{"compound": "WMoS4", "space_group": "P-6m2", "method": "optB88-vdW", "remark": "doubtful", "conduction-band effective mass [m_e]": 0.74}
{"compound": "Ga4NP3", "space_group": "P-4m2", "method": "PBE", "conduction-band effective mass [m_e]": 0.08}
{"compound": "GeSi2N4", "space_group": "P21/m", "system": "at 10 GPa", "method": "vdW-DF-C09", "conduction-band effective mass [m_e]": 0.48}
{"compound": "buetschliite (K2CaC2O6)", "system": "+4.5% uniaxial strain along [1-100]", "method": "vdW-DF-cx", "conduction-band effective mass [m_e]": 1.11}
{"compound": "ScAlN2", "space_group": "P3m1", "method": "PBEsol", "remark": "doubtful", "conduction-band effective mass [m_e]": 1.13}
{"compound": "cubic BaTiO3", "method": "vdW-DF-C09", "conduction-band effective mass [m_e]": 0.56, "expt.": "BaTiO3 (P4mm): electron mass 6.5 m_e"}
{"compound": "SnSi5C6", "space_group": "Cm", "system": "-3% biaxial strain in the (001) plane", "method": "PBE", "conduction-band effective mass [m_e]": 0.29}
{"compound": "Rb4TiPtBr12", "space_group": "P-3m1", "system": "+1.6% biaxial strain in the (0001) plane, other dimensions held", "method": "PBEsol", "conduction-band effective mass [m_e]": 0.84}
{"compound": "Sc7InN8", "space_group": "C2/m", "method": "r²SCAN+D3(BJ)-ATM", "remark": "doubtful", "conduction-band effective mass [m_e]": 0.31}
{"compound": "CuGaSTe", "space_group": "I212121", "system": "-2.4% biaxial strain in the (010) plane", "method": "PBE", "remark": "doubtful: the gap is so narrow that the bands may be inverted", "conduction-band effective mass [m_e]": 0.06}
{"compound": "Sr2HfTiO6", "space_group": "I4/m", "method": "PBE", "remark": "doubtful", "conduction-band effective mass [m_e]": 0.79}
{"compound": "BaSrHfSnO6", "space_group": "P42/mmc", "method": "PBEsol", "conduction-band effective mass [m_e]": 0.34}
{"compound": "Na3AsS4", "space_group": "P-421c", "system": "on the lattice of Na3AsSe4", "method": "PBE", "conduction-band effective mass [m_e]": 0.76}
{"compound": "LaYAl2O6", "space_group": "I-42m", "method": "revTPSS", "conduction-band effective mass [m_e]": 0.59}
{"compound": "WMoSe4", "space_group": "P-6m2", "system": "-1.6% biaxial strain in the (0001) plane", "method": "TASK", "conduction-band effective mass [m_e]": 0.47}
{"compound": "Rb4Si2GeCS2", "space_group": "Cm", "system": "+0.8% uniaxial strain along [100]", "method": "PBEsol+D3(BJ)", "conduction-band effective mass [m_e]": 0.61}
{"compound": "TiSiO4", "space_group": "I-4", "method": "PBEsol", "remark": "doubtful", "conduction-band effective mass [m_e]": 3.57}
{"compound": "AgLiTaNbO6", "space_group": "R3", "system": "+2% uniaxial strain along [0001], other dimensions held", "method": "PBE", "remark": "doubtful", "conduction-band effective mass [m_e]": 1.46}
{"compound": "S", "space_group": "P3221", "system": "+0.75% biaxial strain in the (0001) plane", "method": "PBEsol+D3", "conduction-band effective mass [m_e]": 0.48}
{"compound": "Mg4ZnO5", "space_group": "R-3m", "method": "r2SCAN", "conduction-band effective mass [m_e]": 0.39}
{"compound": "ScTaO4", "space_group": "P-4m2", "method": "PBE", "remark": "doubtful", "conduction-band effective mass [m_e]": 0.69}
{"compound": "calcite-type GaBO3", "space_group": "R-3c", "system": "-2.4% biaxial strain in the (0001) plane", "method": "PBEsol", "conduction-band effective mass [m_e]": 0.64}
{"compound": "Sr2ZrHfO6", "space_group": "Amm2", "method": "vdW-DF", "conduction-band effective mass [m_e]": 0.61}
{"compound": "Ga3AlO6", "space_group": "Cm", "method": "PBEsol", "conduction-band effective mass [m_e]": 0.26}